Calculated properties

formula & space group & case & method & remark & density of states within about 0.4 eV of the Fermi level [states/eV per atom] \\
\hline
Ru9Ir & P-6m2 & Au substituting for Ru (site 3 of 5), 2.78% Au & r2SCAN meta-GGA & doubtful: the average over energy may be far from the value at the Fermi level itself, and can even change the other way & 0.836 \\